DFT results

transition-state theory on rev-vdW-DF2//r²SCAN+rVV10 run on bare (0001) face of ruthenium, reaction Ru(tmm)(CO)3 → Ru(tmm)(CO)3* (between the inhibitors; Ru(tmm)(CO)3 = tricarbonyl(trimethylenemethane)ruthenium) at a full inhibitor layer of ethanol (bound by EtOH → C2H5O* + ½ H2; 5.7 per nm²), less one molecule per cell,, lateral cell area 1.57 nm², under 10 Pa of gas (remark: not checked against measurements; from a constrained structure, not a true saddle; the inhibitors move aside, over an unknown barrier; the top may be a constrained point on the way into the layer; with estimated vibrations) finished: log₁₀ of the net reaction rate per surface site (s⁻¹) at 150 °C, side reactions ignored = -7.3, log₁₀ of the net reaction rate per surface site (s⁻¹) at 250 °C, side reactions ignored = -6.2, log₁₀ of the net reaction rate per surface site (s⁻¹) at 350 °C, side reactions ignored = -5.4